Computed values

r2SCAN meta-GGA run on Pd4Ag4Ge [I4/mmm] (remark: without LO-TO splitting) finished: highest zone-center phonon frequency = 188 cm⁻¹
MACE-MPA-0 (machine-learned potential) run on Ti5Te [Cmmm], under 8 GPa (remark: without LO-TO splitting) finished: highest zone-center phonon frequency = 263 cm⁻¹